Calculated properties

NaHg$_2$InO$_4$ in C2/m by hybrid DFT (HSE06) -> computed band gap E$_g$ 2.77 eV